Computed values

| compound | case | theory | remark | result |
|---|---|---|---|---|
| amorphous In-Zn oxide (In:Zn = 1:3) | Zn atom (bonded to 4 O; 2.36 Å from the defect) at interstitial H (charge +1; as a hydroxyl; nearest metals Zn at 2.3 Å, Zn at 2.4 Å, Zn at 2.4 Å, Zn at 2.6 Å and Zn at 2.6 Å) | HSE06 on r2SCAN geometries | such values missed their lab check; a learned potential made the glass | ⁶⁷Zn quadrupole coupling C_Q (eQV_zz/h) 12.6 MHz |
| amorphous InGaZnO4 generated with a cooling rate of 270 K/ps | Zn atom (bonded to 5 O at 2.05 to 2.11 Å), defect-free, quenched sample 7 | LAK on r2SCAN geometries | such values missed their lab check; a learned potential made the glass | ⁶⁷Zn quadrupole coupling C_Q (eQV_zz/h) 15.1 MHz |
| indium zinc oxide (amorphous, 1 In per 5 Zn) | Zn atom (neighbours O at 2.03, 2.06, 2.14 and 2.16 Å; H at 1.64 Å; nearest metal Zn at 2.62 Å; 1.64 Å from the defect) at interstitial H (charge -1; as H on metal; nearest metals Zn at 1.6 Å, Zn at 1.7 Å, Zn at 2.7 Å, Zn at 2.7 Å and Zn at 2.8 Å) | LAK on r2SCAN geometries | such values missed their lab check; a learned potential made the glass; usually not the lowest form at this charge | ⁶⁷Zn quadrupole coupling C_Q (eQV_zz/h) 30.2 MHz; η (EFG) 0.44 |
| amorphous 1:1:2 indium-gallium-zinc oxide | Zn atom (bonded to 4 O; to 5 O without the defect; 3.86 Å from the defect) at an O vacancy holding two H (charge +2; as one H on metal and a hydroxyl; the missing O was bonded to 2 In and 2 Zn; nearest metals In at 2.0 Å, Zn at 2.5 Å, In at 2.8 Å, Zn at 3.1 Å and Zn at 3.5 Å) | HSE06 on r2SCAN geometries | such values missed their lab check; a learned potential made the glass; the sign means little, as η is near 1 | ⁶⁷Zn quadrupole coupling C_Q (eQV_zz/h) 14.8 MHz |
| amorphous 1:3:6 indium-gallium-zinc oxide | Zn atom (bonded to 4 O and 1 H; to 5 O without the defect; 2.05 Å from the defect) at an O vacancy holding one H (charge +1; as H on metal; the missing O was bonded to 2 Ga and 2 Zn; nearest metals Ga at 1.8 Å, Ga at 2.3 Å, Zn at 2.3 Å, Zn at 2.5 Å and Zn at 3.2 Å) | LAK on r2SCAN geometries | such values missed their lab check; a learned potential made the glass | ⁶⁷Zn quadrupole coupling C_Q (eQV_zz/h) -22.9 MHz |
| amorphous 1:1:4 indium-gallium-zinc oxide | Zn atom (bonded to 4 O; 2.97 Å from the defect) at interstitial H (charge -1; as H on metal; nearest metals Ga at 1.6 Å, Zn at 2.6 Å, Zn at 2.9 Å, Zn at 3.0 Å and Zn at 3.0 Å) | LAK on r2SCAN geometries | such values missed their lab check; a learned potential made the glass; usually not the lowest form at this charge | ⁶⁷Zn quadrupole coupling C_Q (eQV_zz/h) -23.0 MHz |
| amorphous 2:2:1 indium-gallium-zinc oxide | Zn atom (bonded to 4 O at 1.92 to 1.99 Å), defect-free, quenched sample 4 | r2SCAN with semicore states | such values missed their lab check; a learned potential made the glass | ⁶⁷Zn quadrupole coupling C_Q (eQV_zz/h) 19.1 MHz |
| amorphous 4:2:3 indium-gallium-zinc oxide | Zn atom (bonded to 4 O; to 5 O without the defect; 3.87 Å from the defect) at interstitial H (charge -1; as a hydroxyl; nearest metals Zn at 2.7 Å, Ga at 2.7 Å, Zn at 2.7 Å, In at 2.8 Å and In at 3.0 Å) | r2SCAN | such values missed their lab check; a learned potential made the glass; metals trap two of the electrons, and in HSE06 such forms are almost never as stable as charge +1; includes a lasting rearrangement of the glass | ⁶⁷Zn quadrupole coupling C_Q (eQV_zz/h) 15.8 MHz; η (EFG) 0.56 |